With an NMR calculation (GIPAW in r2SCAN-L), we obtain for PdBaF4 (I4/mcm) (element: F) a fluorine-19 nuclear magnetic shielding span of 541 ppm.
With an NMR calculation (GIPAW in r2SCAN-L), we obtain for BaXeF8 (P422) (element: F) a fluorine-19 nuclear magnetic shielding span of 529 ppm.